First-principles data

[DFT-r2SCAN] CoPdSi [P-62m], (11-21) surface: surface energy γ = 1.6 J/m²
[DFT-r2SCAN] (110)-oriented Mn22GaB6 surface [Imm2]: surface energy γ = 1.8 J/m²